{"formula": "CoPt2NiAl4", "sg": "I4mm", "xc": "optB88-vdW", "remark": "doubtful: it includes the strain energy of another functional's geometry", "formation energy [eV/atom]": -0.77}
{"formula": "AlInGa2O6", "sg": "R3", "case": "on the lattice of ScInGa2O6", "xc": "DFT (PBEsol)", "electron effective mass [m_e]": 0.21}
{"formula": "TaN", "sg": "P63/mmc", "xc": "DFT (PBE)", "remark": "without LO-TO splitting", "highest zone-center phonon [cm-1]": 650}
{"formula": "WCr3O12", "sg": "Pm", "xc": "r²SCAN+rVV10", "volume [Å³/atom]": 11.7}
{"formula": "Rb2N2O3Se2S", "sg": "Pm", "case": "+1.6% biaxial strain in the (001) plane", "xc": "HSE06@PBE", "theoretical smallest direct gap [eV]": 2.140}
{"formula": "ordered HfTa0.5Nb0.5N2", "sg": "Pmm2", "xc": "DFT (PBEsol)", "density of states within about 0.2 eV of the Fermi level [states/eV per atom]": 0.292}
{"formula": "Mg2SSe", "sg": "P-4m2", "case": "-2% biaxial strain in the (001) plane", "xc": "DFT-LDA", "mean electronic relative permittivity": 4.477, "long-wavelength refractive index (mean over directions)": 2.116, "birefringence (extraordinary less ordinary index)": 0.007}
{"formula": "ordered In0.5Ga0.5N", "sg": "P3m1", "case": "-0.75% biaxial strain in the (0001) plane", "xc": "DFT-LDA", "lattice constant a [Å]": 3.299, "lattice constant c [Å]": 5.485, "density [g/cm³]": 6.826, "mean distance to the nearest neighbour [Å]": 1.971, "shortest distance from In to its first shell of neighbours [Å]": 2.081, "longest distance from In to its first shell of neighbours [Å]": 2.149}
{"formula": "YSc6AlN8", "sg": "Pmm2", "xc": "MACE-MPA-0 (machine-learned potential)", "remark": "without LO-TO splitting", "highest zone-center phonon [cm-1]": 641}
{"formula": "B1 LiCl", "case": "at 4.5 GPa", "xc": "RPBE", "hole mass (harmonic mean over directions) [m_e]": 1.241}
{"formula": "InGaAs2", "sg": "P3m1", "xc": "PBE+D3(BJ)", "formation energy [eV/atom]": -0.20}
{"formula": "GeSi6C", "sg": "Pm", "case": "+1% biaxial strain in the (010) plane", "xc": "DFT (PBEsol)", "volume [Å³/atom]": 17.9}